Computed values

crystal	symmetry	case	method	four-phonon contribution to the total scattering rate of heat-carrying phonons at 300 K (BTE, r2SCAN+U) [%]	r2SCAN+U BTE phonon MFP at 50% thermal conductivity accumulation at 300 K [nm]
delafossite silver cobalt oxide	R-3m	temperature: 300	r2SCAN+U	10	101.3